Simulation summary

- amorphous HfO2 with 6.7 OH per nm², GeCl4 adsorbed, 1.19 nm² cell: transition-state theory on rev-vdW-DF2//r²SCAN+rVV10 (remark: not checked against measurements; one patch of a glass that a learned potential made) Arrhenius E$_{a}$ for molecular desorption at 250 °C 0.88 eV, common logarithm of k$_{des}$ in s⁻¹ for the molecularly adsorbed species leaving intact at 150 °C 7.4, common logarithm of k$_{des}$ in s⁻¹ for the molecularly adsorbed species leaving intact at 250 °C 9.4, common logarithm of k$_{des}$ in s⁻¹ for the molecularly adsorbed species leaving intact at 350 °C 10.7, common logarithm of k$_{des}$ in s⁻¹ for the molecularly adsorbed species leaving intact at 450 °C 11.7
- clean (110) facet of W, (diisopropylamino)silane adsorbed on a full inhibitor layer of aniline (bound by aniline → C6H6N* + ½ H2; 2.7 per nm²), simulation cell cross-section 1.48 nm²: transition-state theory on rev-vdW-DF2//r²SCAN+rVV10 (remark: not checked against measurements; the inhibitors move aside, over an unknown barrier; with estimated vibrations) Arrhenius E$_{a}$ for molecular desorption at 250 °C 1.46 eV, common logarithm of k$_{des}$ in s⁻¹ for the molecularly adsorbed species leaving intact at 150 °C 1.3, common logarithm of k$_{des}$ in s⁻¹ for the molecularly adsorbed species leaving intact at 250 °C 4.7, common logarithm of k$_{des}$ in s⁻¹ for the molecularly adsorbed species leaving intact at 350 °C 6.9
- clean (0001) facet of Ru, tris(acetylacetonato)ruthenium adsorbed on a full inhibitor layer of aniline (bound by aniline → C6H6N* + ½ H2; 1.9 per nm²), less one molecule per cell,, simulation cell cross-section 1.57 nm²: transition-state theory on optB88-vdW//r²SCAN+rVV10 (remark: not checked against measurements; with estimated vibrations) Arrhenius E$_{a}$ for molecular desorption at 250 °C 2.90 eV, common logarithm of k$_{des}$ in s⁻¹ for the molecularly adsorbed species leaving intact at 150 °C -10.5, common logarithm of k$_{des}$ in s⁻¹ for the molecularly adsorbed species leaving intact at 250 °C -3.9, common logarithm of k$_{des}$ in s⁻¹ for the molecularly adsorbed species leaving intact at 350 °C 0.6
- α-cristobalite SiO2(101) with 4.9 single silanols per nm², bis(ethylbenzene)molybdenum adsorbed, 1.63 nm² cell: transition-state theory on optB88-vdW//r²SCAN+rVV10 (remark: not checked against measurements) Arrhenius E$_{a}$ for molecular desorption at 250 °C 1.07 eV, common logarithm of k$_{des}$ in s⁻¹ for the molecularly adsorbed species leaving intact at 150 °C 5.1, common logarithm of k$_{des}$ in s⁻¹ for the molecularly adsorbed species leaving intact at 250 °C 7.6, common logarithm of k$_{des}$ in s⁻¹ for the molecularly adsorbed species leaving intact at 350 °C 9.2, common logarithm of k$_{des}$ in s⁻¹ for the molecularly adsorbed species leaving intact at 450 °C 10.4
- TiN(100) (clean surface), MoCl5 adsorbed on a full inhibitor layer of pentanenitrile (bound by BuCN → C5H8N* + ½ H2; 2.8 per nm²), less one molecule per cell,, simulation cell cross-section 1.78 nm²: transition-state theory on rev-vdW-DF2//r²SCAN+rVV10 (remark: not checked against measurements; its electronic state is in doubt; with estimated vibrations) Arrhenius E$_{a}$ for molecular desorption at 400 °C 4.73 eV, common logarithm of k$_{des}$ in s⁻¹ for the molecularly adsorbed species leaving intact at 250 °C -26.3, common logarithm of k$_{des}$ in s⁻¹ for the molecularly adsorbed species leaving intact at 400 °C -16.1, common logarithm of k$_{des}$ in s⁻¹ for the molecularly adsorbed species leaving intact at 550 °C -9.7